DD-r2SCAN + one-dimensional multiphonon theory with HSE06 coupling gives a Si-site vacancy neighboring H at an interstitial site (V<sub>Si</sub>–H<sub>i</sub>) in β-silicon nitride [P6<sub>3</sub>/m, No. 176] (total magnetization (μB): 1 for q = -2, 0 for q = -3) (remark: one charge is never the lowest (negative U); from an extrapolated curve; other routes probably dominate; such values missed their lab check badly, and real capture can be far faster) a direct multiphonon capture cross-section at 300 K (hole capture at charge -3) of 2.7e-23 cm². r2SCAN + one-dimensional multiphonon theory with HSE06 coupling predicts that a Co substitutional on B (CoB) in boron nitride [F-43m, No. 216] (total magnetization (μB): 2 for q = 0, 3 for q = -1) (remark: from an extrapolated curve; other routes probably dominate; such values missed their lab check badly, and real capture can be far faster) has a direct multiphonon capture cross-section at 300 K (hole capture at charge -1) of 8.7e-19 cm². r2SCAN + one-dimensional multiphonon theory with HSE06 coupling predicts that a vanadium substitutional on Zr in baddeleyite (zirconia) (total magnetization (μB): 2 for q = -1, 3 for q = -2) (remark: from an extrapolated curve; such values missed their lab check badly, and real capture can be far faster) has a direct multiphonon capture cross-section at 300 K (electron capture at charge -1) of 3.3e-19 cm². DD-r2SCAN + one-dimensional multiphonon theory with HSE06 coupling gives a substitutional Ge atom neighboring a substitutional In atom (GeSi–InSi) in silicon-I (total magnetization (μB): 1 for q = 0, 0 for q = -1) (remark: from an extrapolated curve; near or past the s-wave limit, so it only shows fast capture; such values missed their lab check badly, and real capture can be far faster) a direct multiphonon capture cross-section at 300 K (hole capture at charge -1) of 3.7e-14 cm². HSE06 + one-dimensional multiphonon theory gives a Zn substitutional on Ga neighboring a Ga-site vacancy (ZnGa–VGa) in wurtzite gallium nitride (M<sub>tot</sub> = 2 μ_B at q = -2, M<sub>tot</sub> = 1 μ_B at q = -3, metastable state at q = -3) (remark: the pair isn't bound at some charges; from an extrapolated curve; other routes probably dominate; such values missed their lab check badly, and real capture can be far faster) a direct multiphonon capture cross-section at 300 K (hole capture at charge -3) of 9.9e-24 cm², a direct multiphonon capture cross-section at 150 K (hole capture at charge -3) of 2.8e-24 cm², a direct multiphonon capture cross-section at 450 K (hole capture at charge -3) of 7.6e-23 cm², a direct multiphonon capture coefficient at 300 K (hole capture at charge -3) of 9.9e-17 cm³/s and an activation energy of the capture cross-section near 300 K (hole capture at charge -3) of 0.10 eV. DD-r2SCAN + one-dimensional multiphonon theory with HSE06 coupling gives a Ti substitutional on Al neighboring H at an interstitial site (Ti<sub>Al</sub>–H<sub>i</sub>) in wurtzite aluminum nitride [P6<sub>3</sub>mc, No. 186] (total magnetization (μB): 0 for q = 0, 1 for q = -1) (remark: such values missed their lab check badly, and real capture can be far faster) a direct multiphonon capture cross-section at 300 K (electron capture at charge 0) of 3.6e-20 cm². HISS + one-dimensional multiphonon theory with HSE06 coupling gives a Ga antisite on the Zn site neighboring a Zn-site vacancy (GaZn–VZn) in IGZO [P2/m, No. 10] (ordered cations, spin moment of 1 μB in the 0 charge state and 0 μB in the -1 charge state) (remark: one charge is never the lowest (negative U); such values missed their lab check badly, and real capture can be far faster) a direct multiphonon capture cross-section at 300 K (electron capture at charge 0) of 6.6e-19 cm². HISS + one-dimensional multiphonon theory with HSE06 coupling gives Cd on Ti's site in tetragonal SrTiO3 [I4/mcm] (net spin 1 μB at charge -1 and 0 μB at charge -2) (remark: one charge is never the lowest (negative U); depends on the cell's size; may include a distortion of the host itself; such values missed their lab check badly, and real capture can be far faster) a direct multiphonon capture cross-section at 300 K (electron capture at charge -1) of 7.1e-21 cm². HSE06 + one-dimensional multiphonon theory gives a Cu substitutional on In (CuIn) in ZB indium phosphide (total magnetization (μB): 1 for q = -1, 0 for q = -2) (remark: from an extrapolated curve; other routes probably dominate; such values missed their lab check badly, and real capture can be far faster) a direct multiphonon capture cross-section at 300 K (hole capture at charge -2) of 3.9e-20 cm², a direct multiphonon capture cross-section at 150 K (hole capture at charge -2) of 4.9e-22 cm², a direct multiphonon capture cross-section at 450 K (hole capture at charge -2) of 9.9e-19 cm², a direct multiphonon capture coefficient at 300 K (hole capture at charge -2) of 5.5e-13 cm³/s and an activation energy of the capture cross-section near 300 K (hole capture at charge -2) of 0.20 eV. HSE06 + one-dimensional multiphonon theory predicts that Se on O's site in beta-Ga2O3 [C2/m] (on the O site with 3 Ga neighbours at a mean 1.91 Å, net spin 0 μB at charge +2 and 1 μB at charge +1) (remark: a lower electronic state was found; one charge is never the lowest (negative U); one vibration describes it poorly; from an extrapolated curve; other routes probably dominate; such values missed their lab check badly, and real capture can be far faster) has a direct multiphonon capture cross-section at 300 K (electron capture at charge +2) of 5.1e-15 cm², a direct multiphonon capture cross-section at 150 K (electron capture at charge +2) of 1.1e-14 cm², a direct multiphonon capture cross-section at 450 K (electron capture at charge +2) of 3e-15 cm², a direct multiphonon capture coefficient at 300 K (electron capture at charge +2) of 1.2e-07 cm³/s and an activation energy of the capture cross-section near 300 K (electron capture at charge +2) of -0.03 eV. r2SCAN + one-dimensional multiphonon theory with HSE06 coupling predicts that a Si-site vacancy neighboring F at an interstitial site (V<sub>Si</sub>–F<sub>i</sub>) in zinc blende Si<sub>0.5</sub>Ge<sub>0.5</sub> (ordered-alloy cell, N↑ − N↓ equivalent to 1 μB with defect charge 0 and 2 μB with defect charge -1) (remark: the same atoms are lower as another defect; the spin is unsure; from an extrapolated curve; other routes probably dominate; such values missed their lab check badly, and real capture can be far faster) has a direct multiphonon capture cross-section at 300 K (hole capture at charge -1) of 1.4e-18 cm². r2SCAN + one-dimensional multiphonon theory with HSE06 coupling predicts that Sb on La's site in hexagonal La2O3 [P-3m1] (net spin 1 μB at charge -1 and 0 μB at charge -2, in a metastable form at charge -2) (remark: one charge is never the lowest (negative U); such values missed their lab check badly, and real capture can be far faster) has a direct multiphonon capture cross-section at 300 K (electron capture at charge -1) of 5.1e-17 cm². DD-r2SCAN + one-dimensional multiphonon theory with HSE06 coupling gives Ga on P's site in zinc-blende GaP [F-43m] (net spin 1 μB at charge -1 and 0 μB at charge -2) (remark: other routes probably dominate; such values missed their lab check badly, and real capture can be far faster) a direct multiphonon capture cross-section at 300 K (electron capture at charge -1) of 2.6e-24 cm². HSE06 + one-dimensional multiphonon theory predicts that a C substitutional on O neighboring an O-site vacancy (CO–VO) in α-quartz silica (total magnetization (μB): 1 for q = -1, 0 for q = -2) (remark: the repulsion is overstated; such values missed their lab check badly, and real capture can be far faster) has a direct multiphonon capture cross-section at 300 K (electron capture at charge -1) of 2.3e-18 cm², a direct multiphonon capture cross-section at 150 K (electron capture at charge -1) of 1.1e-19 cm², a direct multiphonon capture cross-section at 450 K (electron capture at charge -1) of 8.9e-18 cm², a direct multiphonon capture coefficient at 300 K (electron capture at charge -1) of 3.9e-11 cm³/s and an activation energy of the capture cross-section near 300 K (electron capture at charge -1) of 0.09 eV. HSE06 + one-dimensional multiphonon theory gives a Co substitutional on Si (CoSi) in 3C-silicon carbide [F-43m, No. 216] (M<sub>tot</sub> = 1 μ_B at q = 0, M<sub>tot</sub> = 2 μ_B at q = -1, metastable state at q = -1) (remark: from an extrapolated curve; other routes probably dominate; such values missed their lab check badly, and real capture can be far faster) a direct multiphonon capture cross-section at 300 K (hole capture at charge -1) of 3.6e-19 cm², a direct multiphonon capture cross-section at 150 K (hole capture at charge -1) of 4.4e-19 cm², a direct multiphonon capture cross-section at 450 K (hole capture at charge -1) of 5.5e-19 cm², a direct multiphonon capture coefficient at 300 K (hole capture at charge -1) of 3.2e-12 cm³/s and an activation energy of the capture cross-section near 300 K (hole capture at charge -1) of 0.01 eV. DD-r2SCAN + one-dimensional multiphonon theory with HSE06 coupling gives a Mg substitutional on Hf neighboring H at an interstitial site (Mg<sub>Hf</sub>–H<sub>i</sub>) in monoclinic hafnium oxide (M<sub>tot</sub> = 1 μ_B at q = -2, M<sub>tot</sub> = 0 μ_B at q = -3, metastable state at q = -2) (remark: one charge is never the lowest (negative U); the pair isn't bound at some charges; one vibration describes it poorly; the carrier changes its orbital on the way; the host also self-traps holes; other routes probably dominate; such values missed their lab check badly, and real capture can be far faster) a direct multiphonon capture cross-section at 300 K (hole capture at charge -3) of 7e-23 cm². HSE06 + one-dimensional multiphonon theory predicts that an Os substitutional on In (OsIn) in bixbyite indium oxide [Ia-3, No. 206] (In site with O coordination number 6 and average bond distance 2.18 Å, supercell moment 3 μB for charge +2, 2 μB for charge +1) (remark: near or past the s-wave limit, so it only shows fast capture; depends on where the coupling is taken; such values missed their lab check badly, and real capture can be far faster) has a direct multiphonon capture cross-section at 300 K (electron capture at charge +2) of 8.7e-14 cm², a direct multiphonon capture cross-section at 150 K (electron capture at charge +2) of 1.7e-13 cm², a direct multiphonon capture coefficient at 300 K (electron capture at charge +2) of 2.2e-06 cm³/s and an activation energy of the capture cross-section near 300 K (electron capture at charge +2) of -0.02 eV. r2SCAN + one-dimensional multiphonon theory with HSE06 coupling predicts that Ru on Ti's site in rutile TiO2 [P42/mnm] (net spin 1 μB at charge -1 and 0 μB at charge -2) (remark: depends on the cell's size; other routes probably dominate; such values missed their lab check badly, and real capture can be far faster) has a direct multiphonon capture cross-section at 300 K (electron capture at charge -1) of 2.4e-18 cm². r2SCAN + one-dimensional multiphonon theory with HSE06 coupling predicts that a Re substitutional on Mo (ReMo) in 2H-molybdenum disulfide (total magnetization (μB): 0 for q = +1, 1 for q = 0) (remark: from an extrapolated curve; other routes probably dominate; near or past the s-wave limit, so it only shows fast capture; such values missed their lab check badly, and real capture can be far faster) has a direct multiphonon capture cross-section at 300 K (electron capture at charge +1) of 9.1e-13 cm². r2SCAN + one-dimensional multiphonon theory with HSE06 coupling gives an Ir substitutional on Zn (IrZn) in zincite (zinc oxide) (total magnetization (μB): 1 for q = +2, 2 for q = +1) (remark: from an extrapolated curve; such values missed their lab check badly, and real capture can be far faster) a direct multiphonon capture cross-section at 300 K (electron capture at charge +2) of 3.6e-14 cm². HISS + one-dimensional multiphonon theory with HSE06 coupling gives an Au substitutional on Zn (AuZn) in zinc blende ZnS [F-43m, No. 216] (total magnetization (μB): 2 for q = +1, 1 for q = 0) (remark: from an extrapolated curve; such values missed their lab check badly, and real capture can be far faster) a direct multiphonon capture cross-section at 300 K (hole capture at charge 0) of 2.6e-14 cm². HSE06 + one-dimensional multiphonon theory gives a Rh substitutional on Hf (RhHf) in ordered Hf<sub>0.5</sub>Zr<sub>0.5</sub>O<sub>2</sub> [Pc, No. 7] (total magnetization (μB): 2 for q = +1, 1 for q = 0) (remark: the host also self-traps holes; from an extrapolated curve; near or past the s-wave limit, so it only shows fast capture; such values missed their lab check badly, and real capture can be far faster) a direct multiphonon capture cross-section at 300 K (hole capture at charge 0) of 2.1e-14 cm², a direct multiphonon capture cross-section at 150 K (hole capture at charge 0) of 2.9e-14 cm², a direct multiphonon capture cross-section at 450 K (hole capture at charge 0) of 1.7e-14 cm², a direct multiphonon capture coefficient at 300 K (hole capture at charge 0) of 1.5e-07 cm³/s and an activation energy of the capture cross-section near 300 K (hole capture at charge 0) of -0.01 eV. HSE06 + one-dimensional multiphonon theory predicts that a Sc-site vacancy (VSc) in cubic scandium oxide [Ia-3, No. 206] (Sc site with O coordination number 6 and average bond distance 2.12 Å, supercell moment 0 μB for charge +1, 1 μB for charge 0) (remark: the spin is unsure; may be a broken-symmetry spin state; near or past the s-wave limit, so it only shows fast capture; such values missed their lab check badly, and real capture can be far faster) has a direct multiphonon capture cross-section at 300 K (hole capture at charge 0) of 1.7e-14 cm², a direct multiphonon capture cross-section at 150 K (hole capture at charge 0) of 2.5e-14 cm², a direct multiphonon capture cross-section at 450 K (hole capture at charge 0) of 1.3e-14 cm², a direct multiphonon capture coefficient at 300 K (hole capture at charge 0) of 7.5e-08 cm³/s and an activation energy of the capture cross-section near 300 K (hole capture at charge 0) of -0.02 eV. r2SCAN + one-dimensional multiphonon theory with HSE06 coupling predicts that a substitutional Na atom (NaC) in cubic diamond (carbon) (total magnetization (μB): 1 for q = -2, 0 for q = -3) (remark: an unsure charge correction; the carrier changes its orbital on the way; other routes probably dominate; the repulsion is overstated; such values missed their lab check badly, and real capture can be far faster) has a direct multiphonon capture cross-section at 300 K (electron capture at charge -2) of 1.3e-21 cm².